DFT results

- CoAgCu4(110) surface [P4mm, No. 99], 3.7 Å thick: r2SCAN+rVV10 (remark: doubtful) E_vac − E_F 4.68 eV
- ordered W0.875Mo0.125 [R-3m, No. 166], substitutional Ta on the Mo site (TaMo), 1 in every 4 substituted: vdW-DF3-opt1 (remark: doubtful: it includes the strain energy of another functional's geometry) ΔE_sub -0.51 eV
- strontium hafnate [P4/mbm, No. 127]: HSE06 median photon energy of the optical transitions 9.825 eV
- V7W2Mo2 [C2/m, No. 12]: PBEsol elastic Debye temperature θ_D 334.7 K
- FePt5(10-10) surface [P-62m, No. 189], 4.1 Å thick: r2SCAN E_vac − E_F 5.02 eV
- CaAg2Zn2 [I4/mmm], In substituting for Ag, 1 in 10: PBEsol near-Fermi-level density of states (DOS, window half-width ≈ 0.4 eV) 0.434 states/eV per atom
- In2Al3P4Sb [Cm], neutral P interstitial, 30-atom cell: HSE06 theoretical gap between the highest occupied and lowest unoccupied levels 0.749 eV, total magnetic moment per cell 1 μ_B, largest local spin magnetic moment μ_spin 0.245 μ_B
- Cs2HfBrI5 [I4mm, No. 107]: DD-r2SCANH theoretical largest E_g near the Fermi energy 4.007 eV, theoretical gap between the highest occupied and lowest unoccupied levels 4.007 eV
- Ba2CoN2, (001)-oriented slab, roughly 13 angstroms thick, using the ordered phase's crystallographic axes, outermost nitrogen atoms replaced by oxygen: HSE06 largest local spin magnetic moment μ_spin 1.707 μ_B
- InGa3N3As(010) surface [Cm, No. 8], 8.7 Å thick: HISS theoretical minimum direct energy gap 1.574 eV
- nickel trifluoride(11-20) surface [R-3, No. 148], 4.8 Å thick: vdW-DF valence band maximum below the vacuum level 8.40 eV
- Nb5Pt [Cmmm, No. 65]: MACE-MPA-0 (machine-learned potential) formation energy per atom -0.26 eV/atom